First-principles data

When a two-dimensional crystal of ThLi2Br6 (P-31m) (2 layers) is calculated with HSE06+D3(BJ), the valence band maximum below the vacuum level is 8.3 eV.
We ran r²SCAN on Sn2BaTe3(10-10) surface (P-3m1) (15.9 Å film) and found that its valence band maximum below the vacuum level is 4.6 eV.
We ran HSE on ordered Cd0.6Zn0.4S0.4Te0.6(11-20) surface (R3m) (6.4 Å film) and found that its valence band maximum below the vacuum level is 6.0 eV.
When Ga2In2N3As(11-20) surface (R3m) (5.3 Å film) is calculated with r²SCAN, the valence band maximum below the vacuum level is 5.1 eV.